Simulation summary

When PdInPb [F-43m, #216] is calculated with r²SCAN, the width of the energy window where the principal components of Re ε differ in sign is 0.00 eV, the C*ab is 4, the CIELAB L* is 90, the a* (redness/greenness) is -2, the b* value is 3 and the plasma energy (minimum over polarisation directions) is 7.15 eV.
We ran anisotropic Eliashberg theory in PBEsol on RbReO3 [Pm-3m] and found that its Tc (aniso. Eliashberg) is 0.0 K.
When Ti2Se2S [Immm, #71] is calculated with r²SCAN, the theoretical band gap is 0.00 eV.
We ran r²SCAN on La8Pt [Fm-3m, #225] and found that its magnetic moment per atom is 0.23 μB/atom.